Simulation summary

* alpha-As2Se3, In on the As site, Wyckoff position 4e, coordinated by 3 Se at 2.42 Å on average: HSE06 hybrid DFT distance from the In atom to its nearest neighbour, Se (charge 0) 2.55 Å, displacement of the In atom from the lattice site (charge 0) 0.41 Å, distance from the In atom to its nearest neighbour, Se (charge -1) 2.65 Å, displacement of the In atom from the lattice site (charge -1) 0.10 Å, distance from the In atom to its nearest neighbour, Se (charge -2) 2.78 Å, displacement of the In atom from the lattice site (charge -2) 0.49 Å